Calculated properties

Calculations on hexagonal ZrRuP with r2SCAN yield an atomic volume of 15.2 A^3/atom.
Calculations on monoclinic Ga$_{2}$S$_{3}$ [Cc, #9] (-1.5% strain along [010], no Poisson relaxation) with M11 yield a calculated band gap of 7.85 eV. As measured, unstrained Ga2S3 (Cc) has a band gap of 3.2 eV.